{"compound": "Ca2La2TeSe3", "space_group": "R-3m", "method": "r2SCAN+rVV10, from the optical spectrum", "intraband plasma energy ħω_p [eV]": 3.28}
{"compound": "Nb6C5H", "space_group": "C2/m", "method": "r2SCAN with the coupling to phonons", "linear specific heat coefficient at the r2SCAN level [mJ/(mol K²)]": 17.14}
{"compound": "wurtzite BP", "space_group": "P63mc", "method": "DFT (r2SCAN)", "magnetic moment per atom [μB/atom]": 0.00}
{"compound": "TiGeO4", "space_group": "#119", "method": "hybrid DFT (HSE06)", "theoretical energy gap [eV]": 4.12}
{"compound": "BeIrSbS2", "space_group": "#29", "method": "hybrid DFT (HSE06)", "theoretical minimum vertical gap between the valence and conduction bands [eV]": 2.60}
{"compound": "ScAsS3", "space_group": "#36", "method": "rev-vdW-DF2", "volumetric mass density [g/cc]": 3.35, "energy relative to competing phases [meV/atom]": 46}
{"compound": "Cs2HgSnTe4", "space_group": "#15", "method": "DD-r2SCANH with spin-orbit coupling", "theoretical energy gap [eV]": 1.52}
{"compound": "MgBe2Cl6", "space_group": "#33", "method": "hybrid DFT (HSE06)", "ΔEf [eV per atom]": -1.64}
{"compound": "InSn5Sb6", "space_group": "#156", "method": "r2SCAN+rVV10", "ΔEf [eV per atom]": -0.02}
{"compound": "V2CrMnSi(01-18) slab", "space_group": "#160", "method": "DFT (r2SCAN)", "remark": "may be polar", "surface formation energy [J/m^2]": 2.79}
{"compound": "Hg3Cd5As4Br4", "space_group": "#25", "method": "r2SCAN+rVV10", "electron density-of-states effective mass [m₀]": 0.18, "DOS effective mass md* for holes [m₀]": 2.51, "minimum interband spacing to the next-higher band over near-edge electron states [eV]": 0.92, "smallest principal value of the conduction-band effective mass tensor [m₀]": 0.13, "largest principal value of the conduction-band effective mass tensor [m₀]": 0.27, "magnitude of the exchange splitting of the conduction band edge [eV]": 0.00}
{"compound": "HBO2", "space_group": "Pna21", "system": "(010) surface", "method": "DFT (r2SCAN)", "E_vac − E_VBM [eV]": 7.36}
{"compound": "AgCu3O2", "space_group": "#214", "system": "temperature: 600, bands: hse06, carriers: electrons, doping: 19", "method": "strained cells' stresses (r2SCAN+U)", "longitudinal elastic constant supplied to AMSET [GPa]": 111}
{"compound": "Sc3SeS3", "space_group": "#8", "system": "wavelength: 1000, thickness: 10", "method": "r2SCAN, from the optical spectrum", "intraband plasma energy ħω_p [eV]": 2.11}
{"compound": "K2Ta4O11", "space_group": "R-3c", "system": "no spin", "method": "DFT (r2SCAN)", "ΔEf [eV per atom]": -3.02}
{"compound": "NaPbP(0001) slab", "space_group": "#186", "method": "r2SCAN+rVV10", "remark": "may be polar", "surface formation energy [J/m^2]": 0.44}